Simulation summary

r2SCAN gives wurtzite CdO a lowest optical phonon at the zone centre (negative if imaginary) of 57.92 cm⁻¹.

r2SCAN predicts that SnGeSeTe (Pmmm) (at 1 GPa) has a lattice constant a of 5.972 Å, a lattice constant b of 5.978 Å, a lattice constant c of 5.981 Å, a density of 6.188 g/cm³, a mean distance to the nearest neighbour of 2.986 Å and a shortest distance from Sn to its first shell of neighbours of 2.986 Å.